DFT results

| Formula | System | Functional | Remark | Optical band gap widening [eV] | Optical (conductivity) effective mass of holes [m₀] | Unscreened plasma frequency [eV] |
|---|---|---|---|---|---|---|
| GaAs (F-43m) with Hg on 3.12% of the Ga sites (6.9×10²⁰ cm⁻³) | periodic array of neutral dopants, at the undoped r2SCAN lattice, no spin-orbit coupling | HSE06 on r²SCAN geometries | this method missed its lab check | 0.295 | 0.406 | 1.53 |